DFT results

Task: estimate the optB88-vdW//r²SCAN+rVV10 result for an inhibitor layer of butanoic acid (bound by nPrCOOH + OH* → C4H7O2* + H2O) on amorphous SiO2 with 4.1 OH per 100 Å² of surface (1.45 nm² supercell) (remark: r2SCAN+rVV10 missed its lab check on layers' densities and losses; one patch of a glass that a learned potential made; the slab has a lower form).
Answer: reaction energy per added molecule (from 0 to 0.7 per nm²) -0.46 eV, reaction energy per added molecule (from 0.7 to 1.4 per nm²) -0.16 eV, reaction energy per added molecule (from 1.4 to 2.1 per nm²) 0.04 eV, reaction energy per added molecule (from 2.1 to 2.8 per nm²) -0.23 eV, reaction energy per added molecule (from 2.8 to 3.4 per nm²) 0.03 eV and reaction energy per added molecule (from 3.4 to 4.1 per nm²) 0.33 eV

Task: estimate the optB88-vdW on rev-vdW-DF2 geometries result for an ordered monolayer of the alcohol C18H38O (R-OH → RO* + ½ H2, R = octadecyl) on clean Cu(111) single-crystal surface (remark: not checked against measurements; a small difference, which magnifies errors).
Answer: reaction energy per added molecule (on going from 3.64 to 4.55 per nm², negative if favourable) -2.5 eV and reaction energy per added molecule (on going from 4.55 to 5.21 per nm², negative if favourable) -1.4 eV

Q: What does HSE06-D3(BJ)//r²SCAN+rVV10 give for an inhibitor layer of 2,2,6,6-tetramethyl-3,5-heptanedione (enol) (bound by Hthd + OH* → C11H19O2* + H2O) on amorphous HfO2 with 6.7 OH per nm² (1.19 nm² cell) (remark: r2SCAN+rVV10 missed its lab check on layers' densities and losses; one patch of a glass that a learned potential made)?
A: The reaction energy per added molecule (from 0 to 0.8 per nm²) is -0.93 eV, the reaction energy per added molecule (from 0.8 to 1.7 per nm²) is -0.97 eV and the reaction energy per added molecule (from 1.7 to 2.5 per nm²) is 2.01 eV.

Task: estimate the optB88-vdW//r²SCAN+rVV10 result for an inhibitor layer of (dimethylamino)dimethyl(3,3,3-trifluoropropyl)silane (bound by SiMe2(C2H4CF3)(NMe2) + H* → SiC5H10F3* + C2H7N) on amorphous Al2O3 with 7.2 OH per 100 Å² of surface (1.11 nm² supercell) (remark: r2SCAN+rVV10 missed its lab check on layers' densities and losses; one patch of a glass that a learned potential made; the slab has a lower form).
Answer: reaction energy per added molecule (from 0 to 0.9 per nm²) -1.33 eV, reaction energy per added molecule (from 0.9 to 1.8 per nm²) -1.52 eV and reaction energy per added molecule (from 1.8 to 2.7 per nm²) -0.89 eV